Calculated properties

We ran B3LYP-D4/C-PCM on the third transition state in the aqueous cleavage of the In-O bond of In(OH)2(H2O)-OSi(OH)3 (a cluster model of a silicate of In) by HF with H3O⁺ (3 further explicit waters, etchant at 1 mol/L, its parts already together, a path on which the metal first binds the new group; at this point: In-O breaks) and found that its In-O distance (bond to the leaving group) is 2.645 Å and its magnitude of the imaginary frequency is 56 cm-1.